{"compound": "Sn3Cu2In", "space_group": "P-6m2", "system": "on the lattice of Ag3Cu2In", "method": "r2SCAN meta-GGA", "resistivity times mean free path, ρλ (along c) [10⁻¹⁶ Ω m²]": 10.98}
{"compound": "Pd₃CuSn₂", "space_group": "#123", "method": "r2SCAN meta-GGA", "resistivity times mean free path, ρλ (along c) [10⁻¹⁶ Ω m²]": 11.76}
{"compound": "CaSr4", "space_group": "R-3m", "method": "r2SCAN meta-GGA", "resistivity times mean free path, ρλ (along c) [10⁻¹⁶ Ω m²]": 36.50}
{"compound": "LaLuH4", "space_group": "P4/mmm", "system": "1 + 1 superlattice", "method": "r2SCAN meta-GGA", "resistivity times mean free path, ρλ (along c) [10⁻¹⁶ Ω m²]": 18.05}
{"compound": "In2AlNSb2", "space_group": "P3m1", "system": "at 4 GPa", "method": "r2SCAN meta-GGA", "resistivity times mean free path, ρλ (along c) [10⁻¹⁶ Ω m²]": 83.78}
{"compound": "Ba3MgAg2", "space_group": "P4/mmm", "system": "on the lattice of Ca3MgAg2", "method": "DFT (PBEsol)", "resistivity times mean free path, ρλ (along c) [10⁻¹⁶ Ω m²]": 12.09}
{"compound": "Hf₄NiGa", "space_group": "#97", "method": "DFT (PBEsol)", "resistivity times mean free path, ρλ (along c) [10⁻¹⁶ Ω m²]": 9.269, "Poisson's ratio (Hill average)": 0.399, "longitudinal speed of sound in a polycrystal [km/s]": 3.655, "transverse speed of sound in a polycrystal [km/s]": 1.501, "elastic Debye temperature [K]": 192.5}
{"compound": "Rh₃Zn₂In", "space_group": "#123", "method": "r2SCAN meta-GGA", "resistivity times mean free path, ρλ (along c) [10⁻¹⁶ Ω m²]": 13.48}
{"compound": "MgYSiGe2", "space_group": "P3m1", "system": "on the lattice of MgYGaGe2", "method": "r2SCAN meta-GGA", "resistivity times mean free path, ρλ (along c) [10⁻¹⁶ Ω m²]": 30.86}
{"compound": "ZnSc₃Ru₂", "space_group": "#123", "method": "r2SCAN meta-GGA", "resistivity times mean free path, ρλ (along c) [10⁻¹⁶ Ω m²]": 9.579}
{"compound": "NbTa4", "space_group": "I4/mmm", "system": "on the lattice of NbW4", "method": "DFT (PBEsol)", "resistivity times mean free path, ρλ (along c) [10⁻¹⁶ Ω m²]": 4.402}
{"compound": "LuGeTe", "space_group": "#129", "system": "using the ScGeTe cell parameters", "method": "DFT (PBEsol)", "resistivity times mean free path, ρλ (along c) [10⁻¹⁶ Ω m²]": 24.89}
{"compound": "Ti₃MoGa₂", "space_group": "#123", "method": "DFT (PBEsol)", "resistivity times mean free path, ρλ (along c) [10⁻¹⁶ Ω m²]": 43.22, "Poisson's ratio (Hill average)": 0.339, "longitudinal speed of sound in a polycrystal [km/s]": 5.571, "transverse speed of sound in a polycrystal [km/s]": 2.748, "elastic Debye temperature [K]": 369.5}
{"compound": "ScAg₅", "space_group": "#123", "method": "r2SCAN meta-GGA", "resistivity times mean free path, ρλ (along c) [10⁻¹⁶ Ω m²]": 9.666}
{"compound": "NiSnSb", "space_group": "#166", "method": "r2SCAN meta-GGA", "resistivity times mean free path, ρλ (along c) [10⁻¹⁶ Ω m²]": 10.52}
{"compound": "Lu₃C₂", "space_group": "#164", "system": "using the Y₃C₂ cell parameters", "method": "r2SCAN meta-GGA", "remark": "doubtful: two programs disagree under PBEsol", "resistivity times mean free path, ρλ (along c) [10⁻¹⁶ Ω m²]": 1886}
{"compound": "TaAl₄", "space_group": "#87", "method": "DFT (PBEsol)", "resistivity times mean free path, ρλ (along c) [10⁻¹⁶ Ω m²]": 18.03}
{"compound": "Zr2Ti3Ir", "space_group": "R-3m", "method": "r2SCAN meta-GGA", "resistivity times mean free path, ρλ (along c) [10⁻¹⁶ Ω m²]": 13.47}
{"compound": "TaMo₅", "space_group": "#123", "method": "DFT (PBEsol)", "resistivity times mean free path, ρλ (along c) [10⁻¹⁶ Ω m²]": 7.632}
{"compound": "TaGeSi", "space_group": "#123", "method": "DFT (PBEsol)", "resistivity times mean free path, ρλ (along c) [10⁻¹⁶ Ω m²]": 17.23}
{"compound": "BaCdGe", "space_group": "#194", "system": "using the BaAuGe cell parameters", "method": "DFT (PBEsol)", "resistivity times mean free path, ρλ (along c) [10⁻¹⁶ Ω m²]": 85.52}
{"compound": "Sr2Y", "space_group": "R-3m", "method": "DFT (PBEsol)", "resistivity times mean free path, ρλ (along c) [10⁻¹⁶ Ω m²]": 21.95}
{"compound": "NbTiB₄", "space_group": "#191", "method": "DFT (PBEsol)", "resistivity times mean free path, ρλ (along c) [10⁻¹⁶ Ω m²]": 8.806}
{"compound": "CaAg₃Ge", "space_group": "#99", "system": "using the CaPd₃Ge cell parameters", "method": "DFT (PBEsol)", "resistivity times mean free path, ρλ (along c) [10⁻¹⁶ Ω m²]": 13.03}
{"compound": "LaMgAg2In2", "space_group": "P-3m1", "method": "r2SCAN meta-GGA", "resistivity times mean free path, ρλ (along c) [10⁻¹⁶ Ω m²]": 16.44}
{"compound": "AuCd₂Ga", "space_group": "#160", "method": "DFT (PBEsol)", "resistivity times mean free path, ρλ (along c) [10⁻¹⁶ Ω m²]": 10.85}
{"compound": "GaAl₂N₂Sb", "space_group": "#119", "system": "using the GaAl₂N₂As cell parameters", "method": "r2SCAN meta-GGA", "resistivity times mean free path, ρλ (along c) [10⁻¹⁶ Ω m²]": 87.71}
{"compound": "CaLa₂SbN", "space_group": "#123", "method": "r2SCAN meta-GGA", "resistivity times mean free path, ρλ (along c) [10⁻¹⁶ Ω m²]": 14.72}
{"compound": "Au₅Ag", "space_group": "#123", "method": "r2SCAN meta-GGA", "resistivity times mean free path, ρλ (along c) [10⁻¹⁶ Ω m²]": 10.54}
{"compound": "BaCaMg₂In₂", "space_group": "#164", "method": "r2SCAN meta-GGA", "resistivity times mean free path, ρλ (along c) [10⁻¹⁶ Ω m²]": 29.78}
{"compound": "GaGe₅", "space_group": "#187", "method": "r2SCAN meta-GGA", "resistivity times mean free path, ρλ (along c) [10⁻¹⁶ Ω m²]": 6.388}
{"compound": "Lu₂PtAl₃", "space_group": "#166", "system": "using the La₂PtAl₃ cell parameters", "method": "r2SCAN meta-GGA", "resistivity times mean free path, ρλ (along c) [10⁻¹⁶ Ω m²]": 11.98}